Simulation summary

Task: estimate the detailed balance with unit sticking on r²SCAN+rVV10//rev-vdW-DF2 result for Al(C2H5)2F adsorbed on Al-terminated Ni2Al3(10-11) (remark: the same calculation in rev-vdW-DF2 missed its lab check on binding energies).
Answer: log10 k_des (s⁻¹) at 200 °C -3.5, log10 k_des (s⁻¹) at 300 °C 0.2 and log10 k_des (s⁻¹) at 400 °C 2.7

Q: What does detailed balance with unit sticking on rev-vdW-DF2 give for surface-bound SiF3I on silicon-terminated Mo5Si3(110) (remark: this method missed its lab check on binding energies)?
A: The log10 k_des (s⁻¹) at 200 °C is 12.7, the log10 k_des (s⁻¹) at 300 °C is 13.2 and the log10 k_des (s⁻¹) at 400 °C is 13.5.

Q: What does detailed balance with unit sticking on optB88-vdW//rev-vdW-DF2 give for Rh(100) with adsorbed O3 (remark: the same calculation in rev-vdW-DF2 missed its lab check on binding energies; a stray imaginary mode, so a lower structure may lie near; some starts fell apart, so it may be short-lived)?
A: The log10 k_des (s⁻¹) at 200 °C is -17.6, the log10 k_des (s⁻¹) at 300 °C is -11.8 and the log10 k_des (s⁻¹) at 400 °C is -7.7.

Task: estimate the detailed balance with unit sticking on rev-vdW-DF2 result for Al(C2H5)2Cp adsorbed on Al-terminated D023-ZrAl3(110) (remark: this method missed its lab check on binding energies; some starts fell apart, so it may be short-lived).
Answer: log10 k_des (s⁻¹) at 200 °C 4.0, log10 k_des (s⁻¹) at 300 °C 6.6 and log10 k_des (s⁻¹) at 400 °C 8.4

Task: estimate the detailed balance with unit sticking on rev-vdW-DF2 result for Al(CH3CH(CH2)CH3)2(Me-amd) adsorbed on Al-terminated RuAl(100) (Me-amd: N,N'-dimethylacetamidinate) (remark: this method missed its lab check on binding energies).
Answer: log10 k_des (s⁻¹) at 200 °C 1.7

Q: What does detailed balance with unit sticking on optB88-vdW//rev-vdW-DF2 give for cyclic CH2CH2CH2CH2CH2CH2 adsorbed on the Ir(100) surface (remark: the same calculation in rev-vdW-DF2 missed its lab check on binding energies)?
A: The log10 k_des (s⁻¹) at 200 °C is 6.5, the log10 k_des (s⁻¹) at 300 °C is 8.1 and the log10 k_des (s⁻¹) at 400 °C is 9.1.

Task: estimate the detailed balance with unit sticking on rev-vdW-DF2 result for Ni(CH2CHCH2)Cp adsorbed on Al-terminated NiAl(100) (remark: this method missed its lab check on binding energies).
Answer: log10 k_des (s⁻¹) at 200 °C -21.4, log10 k_des (s⁻¹) at 300 °C -14.4 and log10 k_des (s⁻¹) at 400 °C -9.5

Q: What does detailed balance with unit sticking on optB88-vdW//rev-vdW-DF2 give for CH3I adsorbed on Si/Ti-terminated C54-TiSi2(131) (axes a < b < c) (remark: the same calculation in rev-vdW-DF2 missed its lab check on binding energies)?
A: The log10 k_des (s⁻¹) at 200 °C is 3.8, the log10 k_des (s⁻¹) at 300 °C is 5.7 and the log10 k_des (s⁻¹) at 400 °C is 7.1.